Within HSE06@PBE, Mg4Hf2SiGeN8 (P1) is found to have a calculated band gap of 3.99 eV.
Cr3FeSi4 (R3) was studied in GGA-PBEsol, where its calculated band gap equals 0.00 eV.